{"compound": "amorphous InGaZnO4 cooled from the melt at 270 K/ps", "system": "Ga atom (bonded to 4 O at 1.80 to 1.92 Å), pristine structure from quench run 5", "method": "r²SCAN with semicore states", "remark": "such values missed their lab check; a learned potential made the glass; the sign means little, as η is near 1", "⁷¹Ga quadrupole coupling C_Q (eQV_zz/h) [MHz]": -17.4}